- ThAsTe (P4/nmm): DFT (PBEsol) bulk modulus 85 GPa
- Ga5AlP3N3 (Cm): HSE06@PBE calculated band gap 0.95 eV